At the mBEEF level, the (101) facet of Rb2VCl4Br2 in I4/mmm, no. 139 (11.5 Å film) (remark: doubtful: it includes the strain energy of another functional's geometry) shows a surface energy γ of 0.0 J m-2.

At the DFT-LDA level, the (100) surface of Al6AsSb5 in C2 (12.9 Å film) (remark: doubtful: it includes the strain energy of another functional's geometry) shows a surface energy γ of 0.7 J m-2.